Computed values

crystal	symmetry	system	method	remark	result
orthorhombic Cu2PbTe3	No. 44	-	DFT (PBEsol)	without LO-TO splitting	maximum zone-center phonon frequency (no LO-TO splitting) 186 cm-1
Ti3SnO8	P2	+1.5% uniaxial strain along [100]	DFT (PBEsol)	-	me* 1.55 m_0
monoclinic Pt2FeNi2Si2	No. 12	uud state	r2SCAN meta-GGA	-	maximum local spin moment 2.756 μ_B
monoclinic TaHf2Se6	No. 12	-	r2SCAN+D3(BJ)	-	volumetric mass density 7.620 g cm⁻³; ⟨dNN⟩ 2.623 Å; a-axis lattice constant 16.52 Å; lattice parameter b 3.651 Å; cell parameter along the c axis 7.627 Å; β angle of the conventional unit cell 106.6 deg